DFT results

Calculations on Al5Ni4Ti (space group P4/mmm) with DFT-r2SCAN yield a phonon contribution to the basal-plane electrical resistivity at 300 K of 11.54 uOhm cm, a phonon-limited electrical resistivity ρc at 300 K of 17.07 uOhm cm, a λ of 0.275 and a mean free path of electrons at 300 K of 10.33 nm.